First-principles data

According to GGA-PBEsol, Fr2TlInI3Br (Pm) has a mean distance from Tl to its 6 nearest neighbours of 3.459 Å and a mean distance from In to its 6 nearest neighbours of 3.444 Å. According to HSE, Ba2Au3Si (Pmm2, No. 25) has a density of states within about 0.2 eV of the Fermi level of 0.436 states/eV per atom. According to r2SCAN+rVV10+SOC, Ba2AgCuAl6 (R-3m, No. 166) has a density of states within about 0.2 eV of the Fermi level of 0.320 states/eV per atom. According to HSE, HgZn3S4 (Cm) (at 1 GPa) has a calculated band gap of 2.28 eV. At the GGA-PBEsol level, Cs2Rb2BeP2 (R-3m, No. 166) shows a bulk modulus of 16 GPa. According to r²SCAN, SrYAgSe3 (Cmcm, No. 63) has a lowest optical phonon at the zone centre (negative if imaginary) of 40.82 cm⁻¹. According to SCAN, HfIr2Zn (Fm-3m, No. 225) has an energy of formation of -0.83 eV per atom. At the GGA-PBEsol level, Hf2NbAl (P4/mmm, No. 123) shows a resistivity times mean free path, ρλ (mean over directions) of 9.560 10⁻¹⁶ Ω m², a resistivity times mean free path, ρλ (in the basal plane) of 11.37 10⁻¹⁶ Ω m², a resistivity times mean free path, ρλ (along c) of 7.252 10⁻¹⁶ Ω m², a Poisson's ratio (Hill average) of 0.332, a longitudinal speed of sound in a polycrystal of 4.306 km/s and a transverse speed of sound in a polycrystal of 2.162 km/s. At the HSE level, Hg2ZnSeTe2 (Imm2) (-3.6% uniaxial strain along [100], other dimensions held) shows a calculated band gap of 0.29 eV. At the GGA-PBEsol level, AgPbSb (F-43m, No. 216) shows a shear modulus (Hill average) of 17.14 GPa, a Young's modulus (Hill average) of 47.19 GPa, an elastic constant C11 of 100.9 GPa, an elastic constant C12 of 45.21 GPa, an elastic constant C44 of 12.25 GPa and a Poisson's ratio (Hill average) of 0.377. According to r²SCAN, LaPt2Ga (R-3m, No. 166) has an energy of formation of -1.08 eV per atom. According to GGA-PBEsol, Ba2BeN2 (I4/mmm, No. 139) has a volume of 19.8 Å³ per atom. According to r²SCAN, NiAu (P4/nmm, No. 129) (2 GPa) has a density of states within about 0.2 eV of the Fermi level of 0.705 states/eV per atom, a mean Fermi velocity of 3.416 10⁵ m/s, a spin polarisation near the Fermi level of -62.83 % and a largest spin moment on one atom of 0.742 μB. According to PET-OMat-S (machine-learned potential), ordered AlP0.5Sb0.5 (R3m, No. 160) (biaxially strained by +2.4% in the (0001) plane, cell otherwise fixed) has an energy relative to the unstrained cell of 12.44 meV/atom and a mean in-plane stress, positive in tension of 3.147 GPa. According to GGA-PBEsol, Sc6O (P-31m, No. 162) (remark: without LO-TO splitting) has a top optical phonon of 376 cm⁻¹. At the r2SCAN+D3(BJ) level, TlGaSSe (P63mc, No. 186) shows a lowest optical phonon at the zone centre (negative if imaginary) of 16.89 cm⁻¹.